rhombohedral TiAlLaBaO6 (#160) / DFT (r2SCAN) / magnetization M 0.0 μB/atom